{"formula": "CsLi2As", "sg": "R-3m", "xc": "DFT-HSE06", "calculated band gap [eV]": 1.11}
{"formula": "Hf₃MgN₄", "sg": "Pm3̄m", "xc": "DFT-PBEsol", "remark": "without LO-TO splitting", "top optical phonon [cm-1]": 543}